Calculated properties

Task: estimate the HSE06 hybrid DFT result for CsCuZn2Cl6 [C2/c].
Answer: calculated VBM–CBM gap 4.1 eV